Calculated properties

Compound & Space group & Case & Theory & Remark & Result \\
\hline
lonsdaleite germanium & - & N at a substitutional site, 1 in 48 & r2SCAN & doubtful & substitution energy E$_{sub}$ 2.31 eV \\
Ti4Ge2AlPb & P2/m & - & HSE06 & - & average volume per atom 18.6 A^3/atom \\